Computed values

- AlN(0001), with three F for every four top Al atoms, Al atom (bonded to 3 Cl, and to 2 F of the surface) of intact adsorbed AlCl3, coverage 1.00 per nm²: r2SCAN ΔSCF on r2SCAN+rVV10 geometries (remark: not checked against measurements; the slab has an unscreened polarization field; partly dissociated, with a bond stretched by over 18%; at best metastable, as a reacted form is lower; a bond of the surface opens) XPS chemical shift of Al 2p3/2 vs. Al bonded to 3 Cl in AlCl$_{3}$(g) -0.18 eV, initial-state contribution to the Al 2p3/2 core-level shift relative to Al bonded to 3 Cl in gas-phase AlCl$_{3}$ 0.82 eV, screening term in ΔE$_{B}$(Al 2p3/2) relative to Al bound to 3 Cl in AlCl$_{3}$(g) -1.00 eV
- amorphous Al$_{2}$O$_{3}$ with 7.2 OH groups/nm², surface Al atom (bonded to 5 O, and to N of the adsorbate; 1.8 Å below the adsorbate-free surface's top heavy atom) beside intact adsorbed W(NtBu)2(NMe2)2, 0.45 nm⁻² coverage: PBEsol ΔSCF on r2SCAN+rVV10 geometries (remark: its lab check passed, but had no case like this; one small patch, and a learned potential made the glass; the surface is metastable, as it has a lower form; at best metastable, as a reacted form is lower) Al 2p3/2 CLS relative to the substrate component 0.20 eV